DFT results

Crystal	Case	Method	Remark	Hf 4f7/2 binding energy shift relative to the substrate peak [eV]
fluorinated monoclinic HfO2(-111) with a surface F density of 18.3 × 10¹⁴ cm⁻²	surface Hf atom (bonded to 4 F and 4 O; 2.2 Å below the adsorbate-free surface's top heavy atom) beside reacted AlHMe2 (split into CH3Al (on F) and CH4 (with no bond to the surface)), coverage 0.76 × 10¹⁴ cm⁻²	PBEsol ΔSCF on r²SCAN+rVV10 geometries	its lab check passed, but had no case like this; the surface is metastable, as it has a lower form; other products may be lower; less sure, as electrons probably drifted into a level that the hole pulls down; less sure for a transition metal in a compound	1.03